DFT results

Task: estimate the HSE06+D3(BJ) result for S2 Ta1 [R3̄m] (biaxial ε∥ = -1.6%, (0001) plane).
Answer: computed energy band gap 0.0 eV

Task: estimate the DFT (PBEsol) result for Ba2 Hf1 O6 Ta1 [P4/mmm].
Answer: computed energy band gap 0.0 eV

Task: estimate the SevenNet-l3i5 (machine-learned potential) result for Cs5AuO2Te [P4/mmm].
Answer: Hill shear modulus 5.70 GPa, polycrystalline Young's modulus (Hill) 15.31 GPa, elastic constant C11 27.24 GPa, elastic constant C12 7.70 GPa, elastic constant C13 10.70 GPa and elastic constant C33 34.16 GPa

Task: estimate the SCAN+rVV10 result for ZrTi2Pt3Si3 [P3m1] (-1% biaxial strain in the (0001) plane).
Answer: E_strain 3.934 meV/atom and direction-averaged in-plane stress σip (positive for tension) -3.464 GPa